Calculated properties

compound & case & method & remark & net spin moment of the cell [μB] & largest spin moment on one atom [μB] \\
\hline
LN-type O$_{3}$SnZn & vanadium dopant on a Sn site, 1 of 8 replaced & DFT (PBEsol) & doubtful: the k-mesh, or the interpolation on it, may be too coarse & 0.924 & 0.881 \\